Simulation summary

Calculations on AgMg<sub>2</sub>InSe<sub>4</sub> (space group Cm) with r2SCAN yield a mean atomic volume of 27 Å^3/atom.
Calculations on ordered ZnSn<sub>0.5</sub>Ge<sub>0.5</sub>P<sub>2</sub> (space group I-4) with G0W0@r2SCAN (with r2SCAN's spin-orbit coupling added) yield a calculated min. direct gap (G0W0, incl. SOC) of 1.98 eV and a calculated ΔE<sub>g</sub> (direct minus fundamental, SOC-corrected G0W0) of 0.07 eV.
With r2SCAN, we obtain for TmNiSi<sub>2</sub> (space group Cmcm) a modulus of rigidity (G) of 72 GPa and an E-modulus of 184 GPa.
With r2SCANh, we obtain for Bi(N3)3 (space group P-1) an ion-clamped dielectric constant of 3.93, a lowest optical phonon frequency at Γ of 59 cm-1 and a wavenumber of the highest vibrational mode at the Brillouin zone center with TO–LO splitting of 2259 cm-1.
With r2SCAN, we obtain for phi-Mn<sub>3</sub>Al<sub>10</sub> a total magnetic moment per atom of 0.0 Bohr magnetons per atom.
With r2SCAN, we obtain for the (011) surface of Ca2Ga2O5 (space group Pbca) a surface energy of 1.3 J m⁻².
With r2SCAN, we obtain for a TiMoN<sub>2</sub>(10-11) slab (space group P6<sub>3</sub>/mmc) a surface energy of 1.1 J m⁻².
With Boltzmann equation in r2SCAN, we obtain for lithium aluminum diselenide (space group I-42d) a ratio of coherence conductivity κ<sub>c</sub> to total lattice thermal conductivity κ<sub>L</sub> at room temperature (BTE with the r2SCAN functional) of 0.96 %, a r2SCAN Boltzmann-transport lattice thermal conductivity anisotropy (highest/lowest direction) at room temperature of 1.34, a lattice thermal conductivity along the least conductive direction at room temperature (r2SCAN) of 11.2 W/mK, a mean relative spectral width of the phonon modes at room temperature from Boltzmann transport theory at the r²SCAN level of 1.07 % and a BTE-calculated mean phonon thermal conductivity κ<sub>ph</sub> at room temperature using the r²SCAN functional of 12.42 W/mK.
Calculations on HgBiAs (space group P3m1) with r2SCAN+rVV10 yield a redness minus yellowness (a* − b*) of 0.5.
Calculations on Mg<sub>3</sub>MoO<sub>6</sub> (space group R3) with r2SCAN yield a low-frequency dielectric constant of 17.
Calculations on Fe<sub>4</sub>CoGe (space group P4/mmm) with r2SCAN (remark: the magnetic order is undecided) yield a maximum local magnetic moment of 2.98 μ_B, a J<sub>s</sub> of 1.99 T, a spin polarization ratio at the Fermi energy (absolute value) of 31 % and an E(lowest non-FM order) − E(FM) of 2 meV per magnetic atom.
Calculations on Li2SiOS2 (space group Cmc21) with HSE06+D3 yield a mean atomic volume of 15 Å^3/atom.
With Boltzmann equation in r2SCAN, we obtain for BaGeS<sub>3</sub> (space group P2<sub>1</sub>/c) a ratio of coherence conductivity κ<sub>c</sub> to total lattice thermal conductivity κ<sub>L</sub> at room temperature (BTE with the r2SCAN functional) of 38.35 %, a lattice thermal conductivity anisotropy κ<sub>max</sub>/κ<sub>min</sub> at room temperature (r2SCAN) of 1.16, a lattice thermal conductivity along the least conductive direction at room temperature (r2SCAN) of 0.45 W/mK, a mean phonon Γ/ω (r2SCAN, 300 K) of 4.7 % and a BTE-calculated mean phonon thermal conductivity κ<sub>ph</sub> at room temperature using the r²SCAN functional of 0.50 W/mK.
Calculations on Magnéli phase V<sub>6</sub>O<sub>11</sub> with HSE06, on the structure from r2SCAN+U, of the electrons alone, at long wavelengths yield a birefringence magnitude of 0.303 and an index of refraction (n) of 2.612.
With r2SCAN, we obtain for Sc<sub>6</sub>Al<sub>2</sub>N (space group Fm-3m) a modulus of rigidity (G) of 55 GPa and an E-modulus of 134 GPa.
Calculations on ordered AgInTe<sub>1.5</sub>Se<sub>0.5</sub> (space group C2) with r2SCAN yield a K<sub>0</sub> of 43 GPa.
With r2SCAN+U, we obtain for Mg<sub>3</sub>FeSi<sub>2</sub>O<sub>8</sub> (space group Pmc2<sub>1</sub>) a mean atomic volume of 11 Å^3/atom.
With r2SCAN+D4, we obtain for silicon(II) sulfide (space group Cmc2<sub>1</sub>) a lattice contribution to the thermal conductivity at room temperature, maximized over direction (Boltzmann equation, r2SCAN functional) of 16.13 W/mK and an increase in lattice thermal conductivity on isotopic purification at room temperature (dispersion-corrected r2SCAN) of 1.2 %.
Calculations on Mg<sub>2</sub>VN<sub>3</sub> (space group Cmc2<sub>1</sub>) with r2SCAN+rVV10 yield a theoretical density of 3.29 g/cm³, a signed distance to the hull of all other phases (positive above) of -100 meV per atom and an atomisation energy per atom of 5.02 eV atom⁻¹.
Calculations on barium metaantimonate (space group P-31m) with r2SCAN+rVV10 yield a theoretical density of 5.63 g/cm³, a signed distance to the hull of all other phases (positive above) of -132 meV per atom and an atomisation energy per atom of 4.90 eV atom⁻¹.
With PBEsol, we obtain for a MgPd<sub>5</sub>Te(112) slab (space group P4/mmm) a surface energy of 1.2 J m⁻².
Calculations on BaMgTe<sub>2</sub> (space group Pnma) with HSE06 yield a calculated bandgap energy of 1.9 eV.
With r2SCAN, we obtain for La<sub>2</sub>NiGaSn<sub>5</sub> (space group Amm2) a mean atomic volume of 26 Å^3/atom.
With linear response in r2SCAN, we obtain for Zr<sub>2</sub>GeN (space group P6<sub>3</sub>/mmc) an EPC constant λ of 0.66.
With r2SCAN, we obtain for TiGeSi (space group Cmcm) a mean atomic volume of 15 Å^3/atom.
Calculations on CuNiS2 (space group Cmc21) with r2SCAN yield a calculated bandgap energy of 0.0 eV.
Calculations on ScNi (space group Pm-3m) with r2SCAN yield a current spin polarization P (majority minus minority) of 0.00 %, a minimum plasma energy ħω_p over all directions of 6.58 eV, a largest plasma energy ħω_p along any direction of 6.58 eV, an electron mean free path–resistivity product λρ_0 of 7.2 10⁻¹⁶ Ω m², a ρλ figure of merit along the optimum axis of 7.2 10⁻¹⁶ Ω m² and a (ρλ)_max (worst axis) of 7.2 10⁻¹⁶ Ω m².
Calculations on W2N (space group P63/mmc) with rev-vdW-DF2 yield a mean atomic volume of 12 Å^3/atom.
With PBEsol+DMFT at 600 K with no U on the anions, paramagnetic, at long wavelengths, we obtain for Na<sub>2</sub>CoGeO<sub>4</sub> (space group Pmn2<sub>1</sub>) a long-wavelength refractive index from DMFT of 1.776.
Calculations on the (110) surface of Er3InN (space group Pm-3m) with r2SCAN yield a surface energy of 1.6 J m⁻².
Calculations on SrZr(BO<sub>3</sub>)<sub>2</sub> (space group R-3) with r2SCAN+rVV10 yield a theoretical density of 4.06 g/cm³, a signed distance to the hull of all other phases (positive above) of 6 meV per atom and an atomisation energy per atom of 6.94 eV atom⁻¹.
With r2SCAN, we obtain for Mg6Se5S (space group C2/m) a lattice contribution to the thermal conductivity at room temperature, maximized over direction (Boltzmann equation, r2SCAN functional) of 5.44 W/mK.